Computed values

## MoSTe (R3m), sheet, 2 layers
r2SCAN+rVV10 results
cleavage energy: 0.54 J/m^2

## GePtS2Se2 (P2/m), sheet, 2 layers
rVV10 results
cleavage energy: 0.45 J/m^2

## NiClI (R3m), sheet, 1 layer
MACE-MPA-0+D3(BJ) (machine-learned potential) results
cleavage energy: 0.29 J/m^2

## BAs (Fmm2), sheet, 1 layer
rVV10 results
cleavage energy: 0.31 J/m^2